Formula	Symmetry	Theory	Result
La1 P1 Sc1	P4/nmm, #129	DFT-r2SCAN	average QTAIM charge of La 1.08 e; average QTAIM charge of Sc 1.17 e; average QTAIM charge of P -2.24 e
Ag2 Mg1 Sb1 Se4	I-4, #82	r2SCAN+rVV10	(ρλ)_max (worst transport axis) 161 ×10⁻¹⁶ Ω m²; spin polarization of the current -16 %
Ag4 Mg1 Sc5	P4/mmm, #123	DFT-r2SCAN	Drude plasma energy ħΩ_p 4.46 eV; r.m.s. Fermi speed 4.48 ×10⁵ m/s; ρλ 11.6 ×10⁻¹⁶ Ω m²; smallest intraband plasma frequency 4.00 eV; maximum plasma frequency 4.67 eV; best-axis ρλ 10.8 ×10⁻¹⁶ Ω m²
ThS2Br2	C2/m	r2SCAN+rVV10	average QTAIM charge of Th 2.36 e; average QTAIM charge of S -0.54 e; average QTAIM charge of Br -0.64 e